C30H24CoN4O8 in P-1, #2 by r²SCAN+rVV10 -> rate of change of the band gap with pressure -29.1 meV/GPa, calculated hydrostatic deformation potential of the gap (dE_g/dlnV) 0.41 eV, calculated V(∂E_g^dir/∂V) 0.33 eV, incompressibility K 14.0 GPa
ZrCl4 (zirconium tetrachloride) in Pca21, #29 by r²SCAN+rVV10 -> rate of change of the band gap with pressure -113 meV/GPa, calculated hydrostatic deformation potential of the gap (dE_g/dlnV) 1.45 eV, calculated V(∂E_g^dir/∂V) 1.54 eV, incompressibility K 12.8 GPa
Sn3Se2S2 in C2/m, #12 by r²SCAN+rVV10 -> rate of change of the band gap with pressure -37.7 meV/GPa, calculated hydrostatic deformation potential of the gap (dE_g/dlnV) 0.78 eV, calculated V(∂E_g^dir/∂V) -0.01 eV, incompressibility K 20.8 GPa
CsWO2F3 in Imma, #74 by r²SCAN -> rate of change of the band gap with pressure 20.6 meV/GPa, calculated hydrostatic deformation potential of the gap (dE_g/dlnV) -0.45 eV, calculated V(∂E_g^dir/∂V) -0.51 eV, incompressibility K 21.9 GPa
Sr3ZnCoO6 in C2/c, #15 by r²SCAN+U -> rate of change of the band gap with pressure -15.1 meV/GPa, calculated hydrostatic deformation potential of the gap (dE_g/dlnV) 1.90 eV, calculated V(∂E_g^dir/∂V) 1.94 eV, relative change in magnetic moment per unit volumetric strain, (dM/M)/(dV/V) 1.10, incompressibility K 126 GPa
AgCuSO4 in I-4, #82 by r²SCAN -> rate of change of the band gap with pressure 15.3 meV/GPa, calculated hydrostatic deformation potential of the gap (dE_g/dlnV) -0.67 eV, calculated V(∂E_g^dir/∂V) -1.97 eV, incompressibility K 43.8 GPa
C12H24Ca2CoN6O24 in P-1, #2 by r²SCAN+U+rVV10 -> rate of change of the band gap with pressure -58.5 meV/GPa, calculated hydrostatic deformation potential of the gap (dE_g/dlnV) 1.46 eV, calculated V(∂E_g^dir/∂V) 1.45 eV, incompressibility K 24.9 GPa
MgNb2Co3Sb3 in Cc, #9 by r²SCAN -> rate of change of the band gap with pressure 4.0 meV/GPa, calculated hydrostatic deformation potential of the gap (dE_g/dlnV) -0.58 eV, calculated V(∂E_g^dir/∂V) -0.66 eV, incompressibility K 146 GPa